Simulation summary

Crystal & Symmetry & Functional & D(E) averaged from about 0.4 eV below to about 0.4 eV above E_F [states/eV per atom] & Largest normal-mode wavenumber at the simulation cell's Brillouin-zone center [cm^-1] & Mixing enthalpy with respect to F-43m HfPdCuIn and F-43m HfPdAuIn [meV/atom] \\
\hline
orthorhombic Hf3Pd3CuAu2In3 & Imm2, orthorhombic & PBEsol & 0.411 & 166.8 & 4.266 \\